Calculated properties

amorphous In-Ga-Zn oxide (In:Ga:Zn = 3:2:1), metal with a share of the trapped electrons at an O vacancy (charge 0) | LAK ΔSCF on r2SCAN geometries (remark: not checked against measurements; a learned potential made the glass; some sites may ionize in a larger cell; some sites aren't minima in HSE06; some sites include a lasting rearrangement of the glass) | core-level In 3d binding-energy shift (relative to its element's mean in the defect-free film, mean over the 9 sites where it's bonded to 5 O) -0.39 eV
bilayer of a-SiO₂ on top of a-InGaZnO₄, Ga atom (bonded to 4 O at 1.81 to 1.97 Å; 2.7 Å from the defect's centre; 3.0 Å into the amorphous InGaZnO4 from the interface) at an O vacancy with added Cl (charge +1; 2.5 Å into the amorphous InGaZnO4 from the interface) in a stack | PBEsol ΔSCF on HSE06 geometries (remark: atoms' shifts narrowly missed their lab check; one small model of the interface; includes a wider rearrangement of the stack) | core-level Ga 2p binding-energy shift (relative to the mean line inside the amorphous InGaZnO4 without the defect) 0.27 eV | initial-state part of the Ga 2p shift (relative to the mean line inside the amorphous InGaZnO4 without the defect) 0.30 eV | final-state (screening) part of the Ga 2p shift (relative to the mean line inside the amorphous InGaZnO4 without the defect) -0.03 eV
the reaction TaH2(NH3)Cp2* → TaH2Cp2* + NH3* on N-terminated ε-TaN(10-11) | r2SCAN+rVV10//rev-vdW-DF2 (remark: this method puts whole depositions too far uphill; an adsorbate's ring lies on the surface, and has nearly left its metal) | reaction energy (each species adsorbed separately) -1.56 eV
monoclinic ZrO2 (P21/c), Cl on O's site next to Hf on Zr's site, charge 0, spin 1/2, on the O site with 3 Zr at a mean 2.09 Å, about C1 symmetry, nucleus: Hf with 6 O at 2.03 to 2.34 Å and 1 Cl at 2.42 Å, part of the defect, 4.63 Å from the atom with the most spin | DD-PBE0 on HSE06 geometries | net spin on the atom (in its Voronoi cell) 0.001 electrons
a-In-Ga-O (cation ratio In:Ga = 3:1), Ga atom (neighbours O at 1.89, 1.89, 1.91 and 1.99 Å; H at 1.86 Å; nearest metal In at 3.10 Å; 1.86 Å from the defect) at an O vacancy holding two H (charge +2; as one H on metal and a hydroxyl; the missing O was bonded to 3 In and 1 Ga; nearest metals Ga at 2.0 Å, In at 2.1 Å, In at 2.2 Å, In at 2.4 Å and In at 3.6 Å) | LAK ΔSCF on r2SCAN geometries (remark: not checked against measurements; a learned potential made the glass; without the cell's charged background, about 0.2 eV higher per unit of positive charge) | core-level Ga 2p binding-energy shift (relative to its element's mean in the defect-free film) 0.30 eV
wurtzite gallium nitride, complex formed by Ga-site Cd and Ga-site Fe, charge 0, spin 2, about C1 symmetry, nucleus: Ga with 4 N at 1.93 to 1.95 Å, 3.23 Å from the atom with the most spin | r2SCAN on HSE06 geometries | quadrupole coupling eQVzz/h of ⁶⁹Ga 9.69 MHz | net spin on the atom (in its Voronoi cell) 0.017 electrons
amorphous-phase SnO₂, one He atom | transition-state theory on rev-vdW-DF2 on r2SCAN+rVV10 geometries (remark: not checked against measurements; a learned potential made the glass; uncertain by an order of magnitude or more; a real film may be far more permeable) | log10 of the permeability in mol/(m s Pa) (dilute gas, 25 °C, median over 5 cells) -42.4 | log10 of the permeability in mol/(m s Pa) (dilute gas, 200 °C, median over 5 cells) -31.7 | log10 of the permeability in mol/(m s Pa) (dilute gas, 400 °C, median over 5 cells) -26.3
zinc telluride (ZnTe) (F-43m), Te-site Cl, M_tot = 1 μ_B at q = 0, M_tot = 0 μ_B at q = -1 | r²SCAN (remark: one charge is never the lowest (negative U)) | mass-weighted displacement ΔQ between the charge states (0/-1) 16.70 amu^½ Å | largest displacement of an atom between the charge states (0/-1) 1.41 Å